Simulation summary

Compound & Case & Theory & Remark & Quadrupole coupling C_Q of ¹⁷O [MHz] \\
\hline
amorphous InGaZnO₄ with a low mass density of 5.24 g cm⁻³ & O atom (bonded to 1 In and 2 Ga; 3.72 Å from the defect) at interstitial H (charge -1; as a hydroxyl; nearest metals Zn at 2.5 Å, In at 2.5 Å, In at 2.6 Å, Zn at 2.6 Å and In at 3.6 Å) & HSE06 on r2SCAN geometries & such values missed their lab check; a learned potential made the glass; metals trap two of the electrons, and in HSE06 such forms are almost never as stable as charge +1; includes a lasting rearrangement of the glass & -5.56 \\